Calculated properties

We ran DFT-r2SCAN on the (010) surface of Ti3Ir9Pt6H2 (space group C222) (another cut) and found that its surface energy σ is 0.85 J m-2.

We ran r²SCAN+rVV10 on the (101̄2) surface plane of hexagonal YPt₂Pb (space group P6₃/mmc) and found that its surface energy σ is 1.30 J m-2.

When the (011̄1) surface plane of trigonal Cd₂SF₂ (space group P3̄m1) is calculated with r²SCAN+rVV10, the surface energy σ is 0.57 J m-2.

When the (110) surface plane of cubic CaScAu₂ (space group Fm3̄m) is calculated with r²SCAN+rVV10, the surface energy σ is 1.01 J m-2.

We ran r²SCAN+rVV10 on the (100) surface plane of L12 Zr₃Al and found that its surface energy σ is 1.98 J m-2.

When the (011̄2) surface plane of rhombohedral CoAuO₂ (space group R3̄m) (no spin) is calculated with DFT-r2SCAN, the surface energy σ is 1.24 J m-2.

When the (100) surface plane of tetragonal PtPb₂ (space group I4/mcm) is calculated with r²SCAN+rVV10, the surface energy σ is 0.58 J m-2.

We ran DFT-PBE on the (101̄2) surface plane of hexagonal LaCu₂ (space group P6/mmm) and found that its surface energy σ is 1.01 J m-2.

When the (001) surface plane of tetragonal LuUSi (space group P4/nmm) is calculated with DFT-r2SCAN, the surface energy σ is 1.09 J m-2.

We ran DFT-r2SCAN on the (001) surface plane of orthorhombic RhPtGe (space group Pnma) and found that its surface energy σ is 1.78 J m-2.

We ran DFT-r2SCAN on the (100) surface plane of cubic BeRh₂O₄ (space group Fd3̄m) (remark: may be polar) and found that its surface energy σ is 1.92 J m-2.

We ran r²SCAN+D4 on the (20-1) surface of MoS3Cl (space group C2) and found that its surface energy σ is 0.22 J m-2.

We ran r²SCAN+rVV10 on the (130) surface plane of orthorhombic Pd₃AuH₂ (space group Cmmm) and found that its surface energy σ is 1.43 J m-2.

When the (110) surface of Ba3Ir4Sn4 (space group I-43m) (another cut) is calculated with r²SCAN+rVV10, the surface energy σ is 1.17 J m-2.

We ran DFT-r2SCAN on the (001) surface of BaAl2Si2 (space group I4/mmm) and found that its surface energy σ is 0.57 J m-2.

We ran r²SCAN+rVV10 on the (001) surface plane of tetragonal CsAcRh₄As₄ (space group P4/mmm) (another cut) and found that its surface energy σ is 0.69 J m-2.

We ran r²SCAN+rVV10 on the (21-30) surface of theta-TaN (space group P-6m2) and found that its surface energy σ is 3.78 J m-2.

We ran DFT-r2SCAN on the (001) surface plane of tetragonal BaPd₂As₂ (space group P4/mmm) and found that its surface energy σ is 0.62 J m-2.

We ran DFT-r2SCAN on the (331) surface plane of cubic CaPdSb (space group F4̄3m) and found that its surface energy σ is 0.83 J m-2.

We ran DFT-PBE on the (0001) surface plane of trigonal LaScRu₄ (space group P3̄m1) (another cut) and found that its surface energy σ is 1.22 J m-2.

We ran DFT-r2SCAN on the (111) surface plane of cubic CaLuAg₂ (space group Fm3̄m) and found that its surface energy σ is 0.90 J m-2.

We ran optB86b-vdW on the (011̄5) surface plane of rhombohedral Cd₂GeI₆ (space group R3̄m) and found that its surface energy σ is 0.25 J m-2.

We ran DFT-r2SCAN on the (001) surface plane of tetragonal LiMgPd (space group P4/nmm) and found that its surface energy σ is 0.38 J m-2.

We ran r²SCAN+rVV10 on the (101̄) surface plane of monoclinic Zr₁₁Te₈ (space group P2/m) and found that its surface energy σ is 0.46 J m-2.